crystal & system & functional & remark & result \\
\hline
reaction NiCp2* → Ni(Cp)* + (Cp)* on Ni/Si-terminated NiSi(111) precovered with 5.2 Cl per nm² & A = 1.54 nm² & RPBE//rev-vdW-DF2 & the layer rearranges into a higher form than its reference, and a lower one may exist; the search may have missed a lower arrangement of the layer; any barrier to entering the layer is left out; DFT didn't follow the whole path & transition-state energy referenced to the vapor-phase reactant 2.84 eV \\
bare hexagonal La$_{2}$O$_{3}$(0001) surface & O atom (bonded to H and C, and to La of the surface; donating an H bond to O) of intact adsorbed hexafluoroacetylacetone (enol), at a coverage of 0.83/nm² & PBEsol ΔSCF on r2SCAN+rVV10 geometries & not checked against measurements; a little less sure, as it converged slowly & O 1s XPS chemical shift vs. O bonded to H and C in gaseous hexafluoroacetylacetone -3.08 eV \\
pre-reactive complex for gas-phase ligand exchange between ZrH$_{3}$Cl and BH$_{3}$ to form ZrH$_{4}$ and BH$_{2}$Cl & calculated as a singlet & ωB97X-D3(BJ) & - & Mayer bond order of the additional H–B bond between the two reactants 0.70; Hirshfeld fragment charge (first reactant) 0.12 e \\
wurtzite AlN & palladium replacing aluminum, charge -1, spin 1, about Cs symmetry, nucleus: N with 3 Al at 1.81 to 1.85 Å and 1 Pd at 2.14 Å, 2.14 Å from the atom with the most spin, mean of 2 alike & r2SCAN on HSE06 geometries & - & ¹⁴N nuclear quadrupole coupling constant 1.11 MHz; ∫(ρ↑ − ρ↓) dV over the atom's Voronoi cell 0.127 electrons \\
cyclo-[CH(SiI$_{2}$)CHCHCHCH] on Si-terminated Mo$_{5}$Si$_{3}$(110) & - & r2SCAN+rVV10//rev-vdW-DF2 & the same calculation in rev-vdW-DF2 missed its lab check; some starts fell apart, so it may be short-lived & energy of formation from HI(g), SiH$_{4}$(g), CH$_{4}$(g) and H$_{2}$(g) 2.70 eV \\
amorphous gallium zinc oxide with an atomic Ga:Zn ratio of 1:2 & Zn atom (with a share of the trapped electrons; neighbours O at 1.95, 1.96 and 2.07 Å; nearest metal Zn at 2.45 Å; 1.98 Å from the defect) at an O vacancy holding one H (charge -1; as H on metal; the missing O was bonded to 1 Ga and 3 Zn; nearest metals Zn at 1.7 Å, Ga at 1.9 Å, Zn at 1.9 Å, Zn at 2.0 Å and Zn at 3.5 Å) & LAK on r2SCAN geometries & such values missed their lab check; a learned potential made the glass; it may ionize in a larger cell; metals trap two of the electrons, and in HSE06 such forms are almost never as stable as charge +1 & C_Q (e²qQ/h) of ⁶⁷Zn 18.4 MHz; quadrupole asymmetry parameter η 0.42 \\
Al adatom on single-layer 1T-HfS$_{2}$ & - & GGA-PBEsol & the same calculation in r2SCAN+rVV10 missed its lab check on metal adatoms & adatom adsorption energy, E$_{ads}$ = E(slab+atom) − E(slab) − E(atom) -2.856 eV \\
6-atom palladium cluster on the (111) surface of iridium & energetically preferred flat adsorption geometry & r2SCAN+rVV10 & - & r$_{min}$(Pd-Pd) within the cluster 2.74 Å; shortest distance to a surface Ir atom 2.63 Å; Q$_{Bader}$ of the cluster -0.09 e; total Hirshfeld spin moment of the cluster 0.0 Bohr magnetons; adhesion energy from a single-point free-cluster reference at the supported geometry (positive if bound) 16.21 eV \\